First-principles data

Task: estimate the PET-OMat-S (machine-learned potential) result for the sodium copper chromium fluoride NaCuCr₂F₈ (Immm).
Answer: volume 13.3 Å³ per atom

Q: What does PBE+D3(BJ) give for the titanium molybdenum rhenium sulfide TiMo₂ReS₈ (P3m1) (+1% equibiaxial strain in (0001))?
A: The volume is 17.7 Å³ per atom.

Q: What does GGA-PBEsol give for Fe₂OTe (R-3m) (remark: not the ground state)?
A: The volume is 13.8 Å³ per atom.

Q: What does GGA-PBEsol give for the potassium lanthanum ruthenium oxide KLaRu₂O₆ (Imm2)?
A: The volume is 11.9 Å³ per atom.

Task: estimate the GGA-PBE result for the gallium indium nitride Ga₅InN₆ (P2/m).
Answer: volume 10.6 Å³ per atom

Q: What does GGA-PBE give for AuCu3-type YSn3 (Pm-3m) (-3.6% uniaxial strain along [111])?
A: The volume is 26.1 Å³ per atom.

Q: What does MACE-MPA-0 (machine-learned potential) give for the cadmium magnesium sulfide CdMg₄S₅ (R3m)?
A: The volume is 23.8 Å³ per atom.

Task: estimate the GGA-PBEsol result for the Au-Ag-Pd-In compound Au₂Ag₃Pd₃In₂ (Pm) (ordering with Pm symmetry, 67% of pairs unlike).
Answer: volume 17.0 Å³ per atom

Q: What does SevenNet-l3i5 (machine-learned potential) give for Pd4AuAgSn4 (Pm)?
A: The volume is 20.1 Å³ per atom.

Task: estimate the DFT-LDA result for hexagonal Ge2Sb2Te5 (P-3m1) (at 4.5 GPa).
Answer: volume 26.1 Å³ per atom

Q: What does PET-MAD-S 1.6 (machine-learned potential) give for Si₈CGe₇ (C2) (-0.75% equibiaxial strain in (001))?
A: The volume is 19.3 Å³ per atom.

Task: estimate the PET-OMat-S+D3(BJ) (machine-learned potential) result for B₆N₅P (P-6m2).
Answer: volume 10.2 Å³ per atom